Crystal  Symmetry  Functional  Remark  Result
trigonal Ti3AsO2  P-3m1  HISS  -  density of states within about 0.2 eV of the Fermi level 0.551 states/eV per atom; elastic constant C11 160.2 GPa; elastic constant C12 266.8 GPa; elastic constant C13 171.7 GPa; elastic constant C33 310.1 GPa; elastic constant C44 85.36 GPa
Ca6Zn2N  Fm-3m  HSE06  doubtful  density of states within about 0.2 eV of the Fermi level 0.600 states/eV per atom